Y3Mg3C (Fd-3m) was studied in r²SCAN, where its 4d-projected local density of states at the Fermi level per eV per yttrium atom equals 1.23 and its 2p-projected local density of states at the Fermi level per eV per carbon atom equals 0.16. C12H10O16Tb2 (P-1, No. 2) was studied in r2SCAN+rVV10, where its mean Tb Bader volume equals 13.3 Å³, its mean H Bader volume equals 2.6 Å³, its mean C Bader volume equals 7.5 Å³ and its mean O Bader volume equals 15.2 Å³. Within r²SCAN, WMo (Imma) is found to have an interband ε2 at 0.5 eV of 29, an interband ε2 at 0.75 eV of 27, an interband ε2 at 1 eV of 21, an interband ε2 at 1.25 eV of 19, an interband ε2 at 1.5 eV of 20 and an interband ε2 at 2 eV of 28. Within r²SCAN, Hf6SiBi2 (P-62m) is found to have a 5d-projected local density of states at the Fermi level per eV per hafnium atom of 0.62, a 3p-projected local density of states at the Fermi level per eV per silicon atom of 0.15, a 6s-projected local density of states at the Fermi level per eV per bismuth atom of 0.006 and a 6p-projected local density of states at the Fermi level per eV per bismuth atom of 0.064. Within r²SCAN, GaNiPtTi (I-4m2, No. 119) is found to have a bare Drude plasma energy of 1.84 eV, a minimum unscreened plasma energy over polarizations of 1.48 eV, a lowest bulk plasmon energy of 14.77 eV, a solar absorptance αs (opaque) of 44 %, a visible light transmission (VLT) through a 10 nm film of 17 % and a spectral extent of optical hyperbolicity of 0.00 eV. Within r²SCAN, Ir2Pt3Ti4 (C2/m, No. 12) is found to have a volume of 15.1 Å³/atom. Within r2SCAN+rVV10, Ca3Cu2I2O4 (I4/mmm, No. 139) is found to have a basal-plane hole effective mass of 0.36 m_e. ScAg3Zn4 (P4/mmm) was studied in r²SCAN, where its ρ × λ (worst axis) equals 14.4 ×10⁻¹⁶ Ω m². CuIr2Mg3Y3 (P-62m, No. 189) was studied in r²SCAN, where its stiffness coefficient c11 equals 126 GPa, its stiffness coefficient c12 equals 62.4 GPa, its stiffness coefficient c13 equals 70.3 GPa, its stiffness coefficient c33 equals 122 GPa and its stiffness coefficient c44 equals 41.8 GPa. Na2TlGaBr4 (P2/m) was studied in HSE06, where its calculated lowest direct bandgap equals 3.62 eV, its calculated SOC-corrected band gap equals 3.30 eV and its calculated lowest direct bandgap including spin-orbit interaction equals 3.51 eV. Within r²SCAN, silver dimolybdate (P-1, No. 2) is found to have a stiffness coefficient c45 of 4.4 GPa, a stiffness coefficient c46 of 1.7 GPa and a stiffness coefficient c56 of 1.6 GPa. Within r2SCAN+U shifted to the HSE06 gap, Li4O6SnV (C2, No. 5) is found to have a n at 589 nm along the indicatrix axis 38° from the crystallographic c axis of 1.91, a nb(589 nm) of 2.02 and a n (λ = 589 nm, E at 19° to a) of 2.08.